Calculated properties

Si(100)-(2×1), with one H on each dimer atom, etch step (*Si)2(*SiH)SiF + HF(g) + H2O(g) → (*Si)(*SiH)SiF2 + *SiH + H2O(g) (HF breaking the Si-Si back bond, with H2O as the proton's relay), 1.18 nm² cell by HSE06-D3(BJ)//r²SCAN+rVV10 (remark: r2SCAN+rVV10 missed its lab check on barriers; a higher saddle may lie on the way; the saddle covers only a later part of the step) => activation barrier relative to the adsorbed state 1.34 eV, relative energy of the transition state, with the separated reactants as zero 0.53 eV